Mg10InAs (space group Amm2), neutral Mg vacancy (VMg) (site 3 of 7), relative to the pure elements, supercell of 36 atoms; MACE-MPA-0 (machine-learned potential); defect formation enthalpy ΔHf: 0.42 eV
HfSnSe2Te2 (space group Pm), nanosheet, 2L; PBE+D3(BJ); average nearest-neighbor distance: 2.744 angstrom; height difference Δz between the highest and lowest atoms: 9.921 angstrom; average interlayer distance d: 6.510 angstrom
GeSiO4 (space group C2), neutral Si vacancy (VSi), relative to the pure elements, supercell of 36 atoms; PBE (remark: doubtful: it includes the strain energy of another functional's geometry); defect formation enthalpy ΔHf: 13.42 eV
Ti2PdZn (space group P4/mmm); revPBE; electronic DOS in a window of about ±0.2 eV centered on the Fermi energy: 1.043 states/eV per atom; mean Fermi speed: 2.730 10⁵ m/s